DFT results

| Compound | Space group | Case | Theory | Remark | Result |
|---|---|---|---|---|---|
| SiMe3(NEt2) adsorbed on hydroxylated monoclinic ZrO2(-111), with 4.5 bridging OH per nm² | - | coverage 0.75 per nm², intact | HSE06-D3//r²SCAN+rVV10 | not checked against measurements | ΔE_ads (negative means binding) -1.10 eV |
| dissociative attachment of a free electron to IrClBr3 (gas phase, products IrBr3⁻ and Cl) | - | - | ωB97M-V//ωB97X-D3(BJ) | not checked against measurements; a ground state's spin is unsure | thermodynamic threshold (T = 0 K) -1.35 eV |
| interstitial Rh in amorphous W4N | - | relaxed from the largest voids, mean over sites | r2SCAN meta-GGA | a learned potential made the glass | QB(Rh) at the TS of the lowest-Ea hop -0.66 e; atomic volume of Rh from Bader analysis, saddle point of the easiest hop 16.2 Å3; magnetic moment of Rh at the easiest hop's saddle 0.0 μB; NN distance of Rh (saddle point, lowest-barrier hop) 2.29 Å |
| reaction MoCp2(NH)* → MoCp(NH)* + (Cp)* on Mo/N-terminated β-Mo2N(001) | - | - | harmonic transition-state theory on optB88-vdW//rev-vdW-DF2 | the same calculation in rev-vdW-DF2 missed its lab check on barriers; the program warned about an electronic state; the barrier may be far too high, as the path may not begin at the reactant's lowest pose | decadic logarithm of the forward rate coefficient in s⁻¹ at 200 °C 7.5; decadic logarithm of the forward rate coefficient in s⁻¹ at 300 °C 8.7; decadic logarithm of the forward rate coefficient in s⁻¹ at 400 °C 9.5 |
| CH3CH(CH3)O* -> CH3CHCH3* + O* on γ-TiAl(110) with Al termination | - | - | r²SCAN+rVV10//rev-vdW-DF2 | the same calculation in rev-vdW-DF2 missed its lab check; the slab's lower magnetic state isn't used | forward barrier Ea,fwd, referenced to the adsorbed reactant 1.02 eV |
| low-cristobalite SiO2(101) with 4.9 single silanol groups per square nanometre | - | reaction O-Mg(C5H5)* + H2O + H2O → O-Mg(OH)* + CpH + H2O (co-reactant's ligand exchange; following O-H* + MgCp2 → O-Mg(C5H5)* + CpH; the grafted Mg is bonded to one O and one OH of the surface), 1.63 nm² cell | RPBE//r²SCAN+rVV10 | r2SCAN+rVV10 missed its lab check on barriers | energy barrier measured from the adsorbed state 1.03 eV; saddle-point energy relative to the separated reactants 0.02 eV; reverse activation barrier measured from the adsorbed final state 0.77 eV; overall barrier height, largest energy difference between any state and a later, higher one, counting desorption 1.03 eV |
| gaseous Al(NH2)2 | - | name: diamidoaluminium | ωB97X-D3(BJ) | - | zero-point energy 1.367 eV; lowest harmonic vibrational wavenumber 181 cm⁻¹; maximum harmonic vibrational wavenumber 3702 cm⁻¹ |
| SiH2(NMe2)2 adsorbed on Si(100)-(2×1), with one H on each dimer atom | - | coverage 0.85 per nm², intact | HSE06-D3//r²SCAN+rVV10 | not checked against measurements | ΔE_ads (negative means binding) -0.64 eV |
| rock-salt VC | - | - | rev-vdW-DF2 | not checked against measurements | free energy of formation at 200 °C from harmonic phonons -0.526 eV atom⁻¹; free energy of formation at 300 °C from harmonic phonons -0.523 eV atom⁻¹; free energy of formation at 400 °C from harmonic phonons -0.521 eV atom⁻¹ |
| 4H polytype of SiC (P6₃mc) with tin substituted for 6.25% of its carbon atoms (3.0×10²¹ dopants per cm³) | - | periodic array of neutral dopants, site beside 4 Si (hexagonal), at the undoped r2SCAN lattice, site symmetry 3m, no spin-orbit coupling | TASK on r²SCAN geometries | not checked against measurements; another form is close in energy, and other methods may prefer it; the doped cell is a semimetal | calculated mean energy of the second-lowest Sn p level in the gap (above the valence band edge) 2.61 eV; calculated bottom of the second-lowest Sn p level in the gap (above the valence band edge) 2.49 eV; calculated top of the second-lowest Sn p level in the gap (above the valence band edge) 2.78 eV; filling of the second-lowest Sn p level in the gap 16 %; share on Sn of the second-lowest Sn p level in the gap 37 % |
| the gas-phase reaction AlCl2(NHiPr) → AlHCl2 + HN=CMe2 | - | - | ωB97M(2)//PBE0-D3(BJ) | not checked against measurements | reaction enthalpy change, ΔH_rxn (298 K) 171.4 kJ mol⁻¹ |
| Dy2O3 | Ia-3 | P on O's site, with the pure elements as reservoirs | HSE06 hybrid DFT | the guest's 4f shell is frozen; not checked against measurements | E_form (EF at midgap) 6.50 eV; stable charge state q at midgap EF 1 e; E_form at the VBM (q = +1) 3.76 eV; E_form at the VBM (q = -1) 10.64 eV |